Simulation summary

- clean InP(110) surface, O atom (bonded to O, and to In of the surface) of intact adsorbed O2, surface coverage 0.68 nm⁻²: r2SCAN on r2SCAN+rVV10 geometries (remark: a bond of the surface opens) atoms-in-molecules (AIM) charge on O in the ground state -0.73 e
- reaction SiH3CH3* → CH3* + SiH3* on Si-terminated IrSi(011) (axes b < a < c) precovered with 7.6 Si per nm², slab cell with a surface area of 1.57 nm²: RPBE//rev-vdW-DF2 (remark: not checked against measurements) energy of reaction with all species adsorbed separately -0.86 eV
- pristine RuO2(110), ordered monolayer of the phosphonic acid C6H7O3P (R-PO(OH)2 → RPO3H* + H*, R = phenyl, H* on a surface anion), grafting density 3.4 molecules/nm², 2 per simulation cell: rev-vdW-DF2 (remark: not checked against measurements; r2SCAN+rVV10's magnetism here may be an artefact; without spin, though the layer may be magnetic) per-molecule reaction energy ΔEr (from the uncoated surface and gaseous reactant, ΔEr < 0 favorable) -3.31 eV, energy change per unit area on reaction of the gas with the uncoated surface (negative if energy is released) -11.3 eV/nm²
- the reaction Ti(C6H6)2* → Ti(C6H6)* + C6H6* on Si-terminated C49-TiSi2(021) (axes a < c < b): RPBE//rev-vdW-DF2 (remark: this method puts whole depositions too far uphill) energy of reaction with all species adsorbed separately -1.99 eV
- the reaction Ni(CH3CH(CH3)NCHCHNC(CH3)CH3)* → Ni* + CH3CH(CH3)NCHCHNC(CH3)CH3* on Ni/Si-terminated NiSi(010) (axes b < a < c): optB88-vdW//rev-vdW-DF2 (remark: this method puts whole depositions too far uphill) energy of reaction with all species adsorbed separately -0.14 eV
- amorphous SiO2 with 4.1 F/nm², ligand transfer F* + SiHCl(CH3)2 → H* + SiFCl(CH3)2, which hands H to a top Si atom (originally bonded to 3 O and 1 F), 1.45 nm² slab cell: RPBE//r2SCAN+rVV10 (remark: not checked against measurements; one patch of a glass that a learned potential made; the surface is metastable, as it has a lower form) adsorption energy of the unreacted molecule (negative = exothermic) 0.30 eV, ΔE_rxn (separated reactants → separated products) -0.06 eV, reaction energy before product desorption, relative to the separated reactants 0.58 eV, ΔE_des of the gaseous product -0.64 eV
- TiN(111) slab capped by a complete layer of NH in place of the next N plane, surface Ti atom (bonded to 3 N, and to O of the adsorbate; 0.7 Å above the adsorbate-free surface's top heavy atom) beside reacted H2O2 (split into O (on Ti) and H2O (with no bond to the surface)), surface coverage 1.08 nm⁻²: PBEsol ΔSCF on r2SCAN+rVV10 geometries (remark: its lab check passed, but had no case like this; an idealized termination; its calibration, in a metal, may not carry over; other products may be lower) Ti 2p3/2 binding energy (referenced to the Fermi level, calibrated to one measured line) 455.16 eV
- reaction Ru(C2H5)Cp(CO)2* → Ru(C2H5)Cp(CO)* + CO* on Ru(10-15) precovered with 11.8 H per nm², slab cell with a surface area of 1.69 nm²: RPBE//rev-vdW-DF2 (remark: the saddle has no imaginary mode on a rigid slab; the reactant is unbound in this method, so this means little) activation barrier relative to the adsorbed reactant 0.21 eV
- CH3C(O)2CHC(O)O/Rh(100): optB88-vdW//rev-vdW-DF2 (remark: the same calculation in rev-vdW-DF2 missed its lab check) formation energy w.r.t. CH4(g) + H2O(g) + H2(g) 4.27 eV
- ZrO2(001) (monoclinic, hydroxylated, bridging OH at 7.5 nm⁻²), N atom (in C6H16HfN2; bonded to 2 C and Hf, and to Zr of the surface) of the adsorbed product of the step O-H* + O-Hf(NEtMe)3* → (O)2Hf(NEtMe)2* + HNEtMe (earlier: Hf(NEtMe)4 binds at O-H and loses NEtMe as HNEtMe), surface coverage 0.93 nm⁻²: PBEsol ΔSCF on r2SCAN+rVV10 geometries (remark: not checked against measurements; the product may have lower forms) N 1s BE shift with respect to N attached to 2 C and one Hf in gas-phase tetrakis(ethylmethylamino)hafnium -0.13 eV
- alpha-aluminum(III) oxide, carbon replacing aluminum adjacent to carbon replacing aluminum (C_Al–C_Al), charge +4, Ci symmetry, local vibrational mode: the 3rd highest of 6, shared by the defect's C and C: r2SCAN vibration angle from the c-axis for the other defect C atom 89 °
- wurtzite GaN (space group P63mc), Ca on Ga's site next to Mn on Ga's site, net spin 4 μB at charge -1 and 5 μB at charge -2: HSE06 (remark: the pair isn't bound at some charges; such values missed their lab check) emission FWHM at 0 K for hole capture in charge state -2 0.44 eV
- the reaction SiH3N(CH3)2* → SiH2N(CH3)2* + H* on Si-terminated PtSi(011) (axes b < a < c) precovered with 15.8 Si per nm², 1.58 nm² cell: RPBE//rev-vdW-DF2 (remark: the surface itself rearranges; the search may have missed a lower arrangement of the layer) activation barrier relative to the adsorbed reactant 0.86 eV, transition-state level on the energy profile, with the gas-phase reactant as zero 0.95 eV
- clean W(110) surface, one impact of a neutral 5 eV H atom, incident at 90° to the surface plane, undeflected path 0.87 and 0.84 Å from W atoms at the top and 2.1 Å below it, respectively, target temperature 0 K, depth increasing inward from the highest host atom: r2SCAN molecular dynamics (remark: one trajectory, not a mean; leaves out the loss to the electrons, which may be larger) shortest projectile–atom distance in the 0.3 fs snapshot 2.85 Å, shortest projectile–atom distance in the 2.1 fs snapshot 2.25 Å, shortest projectile–atom distance in the 3.8 fs snapshot 1.68 Å, shortest projectile–atom distance in the 5.7 fs snapshot 1.24 Å, shortest projectile–atom distance in the 6 fs snapshot 1.23 Å, shortest projectile–atom distance in the 7.8 fs snapshot 1.56 Å
- bare In0.5Ga0.5As(110), Cl atom (in Cl3Si; bonded to Si; one of 3 alike) of reacted SiCl4 (split into Cl3Si (on As) and Cl (on Ga)), coverage 0.69 per nm²: r2SCAN ΔSCF on r2SCAN+rVV10 geometries (remark: not checked against measurements; the alloy is an ordered stand-in; other products may be lower) Cl 2p3/2 XPS chemical shift referenced to the Cl atom bonded to Si in the free SiCl4 molecule -1.81 eV, initial-state contribution to the Cl 2p3/2 core-level shift relative to Cl bonded to Si in gas-phase SiCl4 0.21 eV, final-state relaxation contribution to the Cl 2p3/2 chemical shift from chlorine bonded to silicon in the free SiCl4 molecule -2.02 eV
- aqueous-phase Si-N cleavage by HF + HCl in Si(NHSiH3)2(NH2)-NH2 (SiN cluster model), associative mechanism, not the lowest pathway located, 3 additional explicit waters, preformed etchant complex at 1 mol/L: PBE0-D3(BJ)/SMD//B3LYP-D4 (remark: this method missed its lab check; ωB97M-V's Si-N barriers are far below those from measured etch rates) ΔG‡(25 °C, largest rise from reactants or any earlier minimum) 39.3 kJ mol⁻¹
- a-Al2O3 on a-InGa3Zn2O8, Ga atom (bonded to 3 O at 2.00 to 2.21 Å; 1.8 Å from the defect's centre; 0.9 Å into the amorphous Al2O3 from the interface) at an O vacancy (charge 0; 1.9 Å into the amorphous Al2O3 from the interface) in a stack: r2SCAN ΔSCF on HSE06 geometries (remark: atoms' shifts narrowly missed their lab check; one small model of the interface) XPS binding-energy shift of Ga 2p from the same atom's defect-free value -0.86 eV
- Fe_5 on single-layer WS2, most stable isomer not lying flat on the surface: r2SCAN+rVV10 shortest Fe-Fe distance in the cluster 2.30 Å, d_min(S_surf) 2.27 Å, Bader net charge on the supported cluster (positive = electron-deficient) 1.06 e, sum of the Hirshfeld spin moments of the cluster atoms 15.9 μB, cluster–support adhesion energy, E_adh (gas-phase cluster fixed in the adsorbed geometry as reference, positive for binding) 2.60 eV
- amorphous In-Zn oxide (In:Zn = 1:2), Zn atom (bonded to 3 O and 1 H; to 4 O without the defect; 1.73 Å from the defect) at an O vacancy holding two H (charge 0; as two H on metals; the missing O was bonded to 2 In and 2 Zn; nearest metals In at 2.1 Å, Zn at 2.2 Å, Zn at 2.4 Å, In at 2.8 Å and Zn at 3.0 Å): r2SCAN (remark: such values missed their lab check; a learned potential made the glass; includes a lasting rearrangement of the glass) electric quadrupole interaction constant C_Q(⁶⁷Zn) -15.5 MHz, ηQ 0.36
- amorphous multicomponent oxide with In, Ga and Zn cations in a mole ratio of 2:1:1, O atom (bonded to 1 In, 1 Ga and 2 Zn; 2.92 Å from the defect) at an O vacancy (charge 0; the missing O was bonded to 3 In and 1 Zn; nearest metals In at 1.8 Å, Zn at 2.1 Å, In at 2.3 Å, In at 2.3 Å and Ga at 3.3 Å): r2SCAN (remark: not checked against measurements; a learned potential made the glass; with the core hole its sign may differ) initial-state oxygen 1s core-electron binding energy minus its mean value in the film without defects 0.23 eV, change in the atom's initial-state O 1s binding energy on introducing the defect 0.20 eV
- β-Si3N4(0001) with 6.0 NH2 and 6.0 NH per nm², reaction N-H* + InEt3 → N-InEt2* + C2H6 (first ligand exchange), 1.50 nm² cell: r2SCAN+rVV10 length of the newly formed In–N bond in the product 2.05 Å
- 4H-carborundum (space group P63mc), carbon antisite on the silicon site adjacent to fluorine replacing carbon (C_Si–F_C), hexagonal Si site plus cubic (k) C site, M(q = +2) = 1 μ_B, M(q = +1) = 0 μ_B: HISS (remark: may be a broken-symmetry spin state) mass-weighted displacement ΔQ between charge states +2 and +1 3.52 amu^½ Å, largest atomic displacement between the +2 and +1 charge states 0.71 Å
- SnS-type monolayer Pb2SSe with Pb and S in the upper half and Pb and Se in the lower half, undistorted form, cell fixed to the polar phase: LDA (remark: not checked against measurements; it has no polar well) relative energy (polar phase set to zero) 0.00 meV per 4-atom cell
- amorphous multicomponent oxide with In, Ga and Zn cations in a mole ratio of 3:2:1, O atom (bonded to 2 In, 1 Ga and 1 Zn; 3.26 Å from the defect) at an O vacancy with one H 6.8 Å away (charge +1; as H on metal; the missing O was bonded to 2 In, 1 Ga and 1 Zn; the metals nearest to the vacant site are Zn at 1.9 Å, In at 1.9 Å, Ga at 2.3 Å, In at 2.5 Å and In at 3.4 Å): r2SCAN (remark: not checked against measurements; a learned potential made the glass; includes a lasting rearrangement of the glass; without the cell's charged background, about 0.2 eV higher per unit of positive charge; with the core hole its sign may differ) initial-state oxygen 1s core-electron binding energy minus its mean value in the film without defects -0.24 eV, change in the atom's initial-state O 1s binding energy on introducing the defect 0.15 eV